Simulation summary

At the r²SCAN+rVV10 level, Na3SbTe3 in P213 shows a n(Sb 5s) per atom summed over filled states of 1.8, a centroid of the occupied Sb 5s PDOS (E_VBM = 0) of -8.62 eV, a n(Sb 5p) per atom summed over filled states of 2.9, a n(Te 5s) per atom summed over filled states of 1.8, a centroid of the occupied Te 5s PDOS (E_VBM = 0) of -9.95 eV and a n(Te 5p) per atom summed over filled states of 4.8.